- monoclinic NbVO5 (Cm, no. 8), P = 16 GPa: B3LYP calculated direct band gap 3.724 eV
- rhombohedral GeSiCSn (R3m, no. 160): optB86b-vdW electronic DOS in a window of about ±0.2 eV centered on the Fermi energy 0.389 states/eV per atom, average band velocity magnitude at E_F 7.811 10⁵ m/s